We ran optB88-vdW on a sheet of CrWMo2As4I4 (remark: doubtful: it includes the strain energy of another functional's geometry) and found that its enthalpy of mixing from the two-dimensional end members WMoAs2I2 and CrMoAs2I2 of the same structure type is 56.23 meV atom⁻¹.